Calculated properties

compound & system & method & remark & out-of-plane potential difference (top minus bottom, in vacuum) [mV] \\
\hline
antiparallel bilayer of CdI2-type ZnBr2 on SnS2 midway between AbC AcB and AbC BaC stacking & sites labeled bottom to top, uppercase for anions and lowercase for cations, strained to the same lattice parameter & optB86b-vdW & not checked against measurements & 103.0 \\